PET-OMat-S+D3(BJ) (machine-learned potential) run on ZrSn4S8Se2 in P3m1, +1.5% biaxial strain in the (0001) plane finished: energy relative to the unstrained cell = 4.611 meV/atom, mean in-plane stress, positive in tension = 2.022 GPa
DFT (LDA) run on intermetallic Ta2VMn in P2/m, -2% biaxial strain in the (001) plane (remark: doubtful) finished: energy relative to the unstrained cell = 10.90 meV/atom
DFT-PBEsol run on yttrium indium aluminum nitride (Y3In4AlN8) in C222, +4.5% uniaxial strain along [100] finished: energy relative to the unstrained cell = 16.48 meV/atom, uniaxial stress, positive in tension = 8.831 GPa
PET-OMAD-S (machine-learned potential) run on KLaTi2O6 in P4/mmm, -1% biaxial strain in the (001) plane finished: energy relative to the unstrained cell = 2.724 meV/atom, mean in-plane stress, positive in tension = -3.449 GPa
Stillinger-Weber (force field) run on Cd5S3Se2 in R3m, +0.75% uniaxial strain along [0001] finished: energy relative to the unstrained cell = 0.478 meV/atom, uniaxial stress, positive in tension = 0.682 GPa
DFT-PBE run on ZrSi3O8 in Fmm2, -2% uniaxial strain along [001] finished: energy relative to the unstrained cell = 1.942 meV/atom, uniaxial stress, positive in tension = -1.355 GPa
rev-vdW-DF2 run on GeBi3SbTe7 in P3m1, -3% biaxial strain in the (0001) plane finished: energy relative to the unstrained cell = 12.95 meV/atom, mean in-plane stress, positive in tension = -2.144 GPa
PET-OMat-S+D3(BJ) (machine-learned potential) run on K2NiAs2 in Cmcm, +1.2% biaxial strain in the (100) plane finished: energy relative to the unstrained cell = 1.649 meV/atom, mean in-plane stress, positive in tension = 0.853 GPa
DFT-PBEsol run on Sb2SeTe2, sheet, +1% uniaxial strain along a shortest lattice vector finished: energy relative to the unstrained cell = 0.541 meV/atom, uniaxial stress, positive in tension = 0.590 N/m
GFN1-xTB (tight binding) run on W2S3Se in Cm, -1.5% uniaxial strain along [010] finished: energy relative to the unstrained cell = 2.432 meV/atom, uniaxial stress, positive in tension = -3.088 GPa
rev-vdW-DF2 run on Ge2SbGaTe5 in P3m1, +3% biaxial strain in the (0001) plane finished: energy relative to the unstrained cell = 9.201 meV/atom, mean in-plane stress, positive in tension = 1.728 GPa
DFT-PBEsol run on CsICl2 (cesium dichloroiodide) in R-3m, +1.5% shear strain between [0001] and [1-100] finished: energy relative to the unstrained cell = 0.158 meV/atom, shear stress = 0.093 GPa
SevenNet-l3i5 (machine-learned potential) run on Mg2PBr in P3m1, -3.6% biaxial strain in the (0001) plane finished: energy relative to the unstrained cell = 22.94 meV/atom, mean in-plane stress, positive in tension = -4.555 GPa
DFT-PBEsol run on scandium zinc aluminum oxide (ScZnAlO4) in R3m, -1% biaxial strain in the (0001) plane finished: energy relative to the unstrained cell = 2.146 meV/atom, mean in-plane stress, positive in tension = -3.257 GPa
CHGNet 0.3.0 (machine-learned potential) run on intermetallic MnZn3 in P6_3/mmc, +2% uniaxial strain along [1-100], other dimensions held finished: energy relative to the unstrained cell = 0.958 meV/atom, uniaxial stress, positive in tension = 1.125 GPa
PET-MAD-S 1.6+D3(BJ) (machine-learned potential) run on GeSi2N4 in Cc, -2.4% uniaxial strain along [010], other dimensions held finished: energy relative to the unstrained cell = 8.953 meV/atom, uniaxial stress, positive in tension = -12.07 GPa